First-principles data

When the hafnium niobium phosphide HfNbP (P-62m) is calculated with HSE12, the average DOS within approximately ±0.2 eV of the Fermi level is 0.707 states/eV per atom.
When the magnesium cadmium iodide Mg$_{2}$CdI$_{6}$ (C2/m) is calculated with vdW-DF-C09, the volume per atom is 34.0 Å³/atom.
We ran GGA-PBEsol on Al$_{2}$CTe (P-4m2) and found that its E$_{form}$ is -0.02 eV/atom.
When Ru$_{2}$SrGeAs (I4mm) is calculated with r²SCAN (remark: without LO-TO splitting), the highest optical phonon frequency at Γ is 278 cm-1.
We ran GGA-PBEsol on LiCu2VSe4 (P-42m) and found that its calculated band gap is 0.72 eV.
We ran GGA-PBEsol on Li$_{6}$Cl$_{2}$IBr$_{3}$ (P1) and found that its E$_{form}$ is -1.67 eV/atom.
When K3RbCl4F4 (Amm2) is calculated with GGA-PBEsol, the polycrystalline longitudinal sound velocity is 3.629 km/s, the aggregate shear-wave velocity V$_{S}$ is 1.809 km/s and the elastic Debye temperature θ$_{D}$ is 214.6 K.
When the lithium indium bismuth iodide LiIn$_{2}$BiI$_{6}$ (R3) is calculated with GGA-PBEsol, the E$_{form}$ is -0.75 eV/atom.